compound  case  theory  remark  E_sub (no ZPE or thermal corrections) [kJ/mol]  latent heat of sublimation at 298 K, estimated by subtracting 2RT from the static energy [kJ/mol]  D4 contribution to ΔE_sub (static) [kJ/mol]
solid Ag(C10H22O5)(hfac) (C10H22O5 has SMILES COCCOCCOCCOCCOC)  P21/c molecular crystal with 4 formula units in the primitive unit cell  PBE0-D4//rev-vdW-DF2  the same calculation in rev-vdW-DF2 missed its lab check on differences between like compounds  131.1  126.1  134.7